SnGe (tin germanide) (No. 186) was studied in PET-OMAD-S (machine-learned potential), where its elastic stiffness c44 equals 22.19 GPa, its Poisson's ratio (Voigt–Reuss–Hill average) equals 0.281, its HV (empirical estimate) equals 3.690 GPa, its polycrystalline P-wave velocity equals 3.791 km s⁻¹, its shear sound speed (polycrystalline) equals 2.094 km s⁻¹ and its θD from the mean sound velocity equals 227.4 K.

Within DFT-LDA, InGaP2 (indium gallium phosphide) (No. 160) (on the lattice of InGaAs2) is found to have an elastic stiffness c44 of 33.86 GPa, a Poisson's ratio (Voigt–Reuss–Hill average) of 0.171, a polycrystalline P-wave velocity of 4.776 km s⁻¹, a shear sound speed (polycrystalline) of 3.010 km s⁻¹ and a θD from the mean sound velocity of 336.6 K.

KGeAsCl2 (No. 187) was studied in PET-OMat-S (machine-learned potential), where its elastic stiffness c44 equals 4.88 GPa.

Cd3SSe2 (No. 164) was studied in MACE-MPA-0 (machine-learned potential), where its elastic stiffness c44 equals 29.25 GPa, its Poisson's ratio (Voigt–Reuss–Hill average) equals 0.306, its polycrystalline P-wave velocity equals 3.903 km s⁻¹, its shear sound speed (polycrystalline) equals 2.063 km s⁻¹ and its θD from the mean sound velocity equals 242.4 K.

SiSn (No. 186) was studied in PET-OMat-S (machine-learned potential), where its elastic stiffness c44 equals 29.95 GPa, its Poisson's ratio (Voigt–Reuss–Hill average) equals 0.230, its HV (empirical estimate) equals 5.243 GPa, its polycrystalline P-wave velocity equals 4.769 km s⁻¹, its shear sound speed (polycrystalline) equals 2.824 km s⁻¹ and its θD from the mean sound velocity equals 306.7 K.

ScPt3 (Pm-3m) (on the lattice of ScGa3) was studied in r²SCAN+rVV10, where its elastic stiffness c44 equals 94.22 GPa, its Poisson's ratio (Voigt–Reuss–Hill average) equals 0.289, its polycrystalline P-wave velocity equals 4.136 km s⁻¹, its shear sound speed (polycrystalline) equals 2.254 km s⁻¹ and its θD from the mean sound velocity equals 292.8 K.

Within MACE-MPA-0 (machine-learned potential), Ga3InO6 (gallium indium oxide) (No. 146) is found to have an elastic stiffness c44 of 65.59 GPa, a Poisson's ratio (Voigt–Reuss–Hill average) of 0.315, a polycrystalline P-wave velocity of 6.542 km s⁻¹, a shear sound speed (polycrystalline) of 3.398 km s⁻¹ and a θD from the mean sound velocity of 513.3 K.

Within SevenNet-0 (machine-learned potential), Ba3Zr2NbO9 (barium zirconium niobium oxide) (No. 123) is found to have an elastic stiffness c44 of 70.05 GPa, a Poisson's ratio (Voigt–Reuss–Hill average) of 0.277, a polycrystalline P-wave velocity of 6.512 km s⁻¹, a shear sound speed (polycrystalline) of 3.619 km s⁻¹ and a θD from the mean sound velocity of 485.6 K.

Within SevenNet-l3i5+D3(BJ) (machine-learned potential), ZnTlAlO4 (zinc thallium aluminum oxide) (No. 160) is found to have an elastic stiffness c44 of 42.36 GPa, a Poisson's ratio (Voigt–Reuss–Hill average) of 0.366, a polycrystalline P-wave velocity of 5.426 km s⁻¹, a shear sound speed (polycrystalline) of 2.491 km s⁻¹ and a θD from the mean sound velocity of 364.8 K.

Within PET-OMAD-S (machine-learned potential), GaAlP2 (P3m1) is found to have an elastic stiffness c44 of 35.27 GPa.

MgCuP (magnesium copper phosphide) (No. 189) was studied in PET-OMat-S (machine-learned potential), where its elastic stiffness c44 equals 37.88 GPa.

half-Heusler TiNiGe was studied in DFT (PBE), where its elastic stiffness c44 equals 92.57 GPa.

Hf2SnSiO8 (No. 119) was studied in MACE-MPA-0+D3(BJ) (machine-learned potential), where its elastic stiffness c44 equals 36.61 GPa, its Poisson's ratio (Voigt–Reuss–Hill average) equals 0.372, its polycrystalline P-wave velocity equals 6.261 km s⁻¹, its shear sound speed (polycrystalline) equals 2.829 km s⁻¹ and its θD from the mean sound velocity equals 413.6 K.

RbGe2AsBr2 (No. 187) was studied in DFT (r2SCAN), where its elastic stiffness c44 equals 20.73 GPa, its Poisson's ratio (Voigt–Reuss–Hill average) equals 0.310, its polycrystalline P-wave velocity equals 3.452 km s⁻¹, its shear sound speed (polycrystalline) equals 1.812 km s⁻¹ and its θD from the mean sound velocity equals 197.9 K.

Cu2ScGaO4 (copper scandium gallium oxide) (No. 164) was studied in SevenNet-l3i5+D3(BJ) (machine-learned potential), where its elastic stiffness c44 equals 21.63 GPa, its Poisson's ratio (Voigt–Reuss–Hill average) equals 0.363, its polycrystalline P-wave velocity equals 6.374 km s⁻¹, its shear sound speed (polycrystalline) equals 2.955 km s⁻¹ and its θD from the mean sound velocity equals 434.2 K.

Within PET-OMAD-S (machine-learned potential), Li2BiNbO6 (lithium bismuth niobium oxide) (No. 146) is found to have an elastic stiffness c44 of 82.43 GPa, a Poisson's ratio (Voigt–Reuss–Hill average) of 0.230, a polycrystalline P-wave velocity of 5.696 km s⁻¹, a shear sound speed (polycrystalline) of 3.375 km s⁻¹ and a θD from the mean sound velocity of 499.9 K.

AuCuSn2 intermetallic (No. 164) was studied in MACE-MPA-0 (machine-learned potential), where its elastic stiffness c44 equals 22.47 GPa.

CoBi2SnO6 (cobalt bismuth tin oxide) (No. 146) was studied in SevenNet-0 (machine-learned potential), where its elastic stiffness c44 equals 30.20 GPa, its Poisson's ratio (Voigt–Reuss–Hill average) equals 0.346, its polycrystalline P-wave velocity equals 3.835 km s⁻¹, its shear sound speed (polycrystalline) equals 1.862 km s⁻¹ and its θD from the mean sound velocity equals 259.1 K.

Within MACE-MPA-0 (machine-learned potential), Zn4P2S (No. 123) is found to have an elastic stiffness c44 of 25.23 GPa.

Within DFT (PBEsol), perovskite SrFeO3 is found to have an elastic stiffness c44 of 109.8 GPa, a largest local spin magnetic moment μ_spin of 2.786 Bohr magnetons, a Poisson's ratio (Voigt–Reuss–Hill average) of 0.251, a polycrystalline P-wave velocity of 7.274 km s⁻¹, a shear sound speed (polycrystalline) of 4.193 km s⁻¹ and a θD from the mean sound velocity of 624.4 K. Measurements on it find an ordered moment of 2.7 μB (cubic perovskite, for Fe, spiral order, near-stoichiometric oxygen).

Within MACE-MPA-0 (machine-learned potential), TmLa intermetallic (No. 187) is found to have an elastic stiffness c44 of 14.99 GPa, a Poisson's ratio (Voigt–Reuss–Hill average) of 0.310, a polycrystalline P-wave velocity of 2.691 km s⁻¹, a shear sound speed (polycrystalline) of 1.411 km s⁻¹ and a θD from the mean sound velocity of 145.3 K.

Within PET-MAD-S 1.6 (machine-learned potential), TaNbC2 (tantalum niobium carbide) (No. 174) is found to have an elastic stiffness c44 of 156.8 GPa, a Poisson's ratio (Voigt–Reuss–Hill average) of 0.269, a polycrystalline P-wave velocity of 6.751 km s⁻¹, a shear sound speed (polycrystalline) of 3.798 km s⁻¹ and a θD from the mean sound velocity of 546.9 K.

Within SevenNet-l3i5 (machine-learned potential), CdHgZn2S4 (cadmium mercury zinc sulfide) (No. 156) (P3m1 order with 30% unlike pairs) is found to have an elastic stiffness c44 of 16.16 GPa, a highest Γ-point phonon frequency of the simulation cell of 311.4 1/cm, a configurational energy relative to the ordered P3m1 structure containing 20% unlike pairs of 1.222 meV/atom, a Poisson's ratio (Voigt–Reuss–Hill average) of 0.356, a polycrystalline P-wave velocity of 4.053 km s⁻¹ and a shear sound speed (polycrystalline) of 1.918 km s⁻¹.

Within PET-MAD-S 1.6 (machine-learned potential), Ga2NP (No. 115) is found to have an elastic stiffness c44 of 90.47 GPa, a Poisson's ratio (Voigt–Reuss–Hill average) of 0.257, a HV (empirical estimate) of 10.73 GPa, a polycrystalline P-wave velocity of 6.602 km s⁻¹, a shear sound speed (polycrystalline) of 3.775 km s⁻¹ and a θD from the mean sound velocity of 502.5 K.